Formula, Symmetry, Functional, Result
Ni7 Pt1 Si8, "P-1, no. 2", DFT-r2SCAN, bulk modulus B 182 GPa
Ca3 Mg1 Rh1, "C2/m, no. 12", DFT-r2SCAN, bare conduction-electron plasma energy E_p 3.38 eV; minimum Drude plasma frequency over polarization directions 2.87 eV; lowest bulk plasmon energy 9.55 eV; localized surface plasmon resonance quality factor −ε_1/ε_2 at 633 nm 0.74; solar absorptance α_s (opaque) 34 %; luminous transmittance of a 10 nm thick film 46 %